PET-OMAD-S (machine-learned potential) run on Hf2TiN2 in R-3m, rhombohedral finished: ΔEf = -1.60 eV/atom
PBEsol run on ordered Zr0.5Ti0.5NbN2 in Pmmm, orthorhombic finished: ΔEf = -1.53 eV/atom
LDA run on HgZn4Se4Te in Imm2 (remark: doubtful: it includes the strain energy of another functional's geometry) finished: ΔEf = -0.50 eV/atom
r²SCAN+SOC run on SrCaPt2Ga in Imm2 finished: ΔEf = -0.93 eV/atom
PBEsol run on YPb2BiO6 in C2/m, monoclinic finished: ΔEf = -1.68 eV/atom
PET-OMat-S (machine-learned potential) run on BeCd2Se3 in Cc, monoclinic finished: ΔEf = -0.65 eV/atom
revTPSS run on NaBaIrH6 in F-43m, cubic finished: ΔEf = -0.47 eV/atom
PBEsol run on CsLiGeF6 in P312, trigonal finished: ΔEf = -2.78 eV/atom
PET-OMAD-S (machine-learned potential) run on Ru7Al in P-6m2, hexagonal finished: ΔEf = -0.09 eV/atom
r²SCAN+rVV10 run on Ta5Nb in P4/mmm finished: ΔEf = 0.00 eV/atom
r2SCAN run on HfZrN2O in I4mm, tetragonal finished: ΔEf = -2.39 eV/atom
HSE06 run on VWRhNi in Pmmm finished: ΔEf = -0.18 eV/atom
WC run on CsRb2AsF6 in R3, rhombohedral (remark: doubtful: it includes the strain energy of another functional's geometry) finished: ΔEf = -2.49 eV/atom
HSE06 run on SrReGe in P4/nmm (remark: doubtful: it includes the strain energy of another functional's geometry) finished: ΔEf = -0.09 eV/atom
MACE-MPA-0 (machine-learned potential) run on ordered Mg0.25Zn0.75Se in Pm, monoclinic finished: ΔEf = -0.85 eV/atom
LDA run on Cd4Bi2O in I4/mmm, tetragonal finished: ΔEf = -0.17 eV/atom
HSE06 run on Be5Zn in F-43m, cubic finished: ΔEf = 0.08 eV/atom
PBEsol run on Ge5C3 in R3m, rhombohedral finished: ΔEf = 0.49 eV/atom
PBEsol run on HfTi4MoN6 in P4/mmm, tetragonal finished: ΔEf = -1.62 eV/atom
rSCAN run on Zr3Ta3SiAs2 in P-62m, hexagonal (remark: doubtful: it includes the strain energy of another functional's geometry) finished: ΔEf = -0.78 eV/atom
PBEsol run on Cu3BiSe4 in I-42m, tetragonal finished: ΔEf = -0.15 eV/atom
r2SCAN run on Ca2PbSb2 in Immm, orthorhombic finished: ΔEf = -0.79 eV/atom
PET-MAD-S 1.6+D3(BJ) (machine-learned potential) run on Na2PtI6 in R-3, rhombohedral finished: ΔEf = -1.00 eV/atom
r²SCAN+SOC run on TiZr2 in I4/mmm, tetragonal finished: ΔEf = 0.08 eV/atom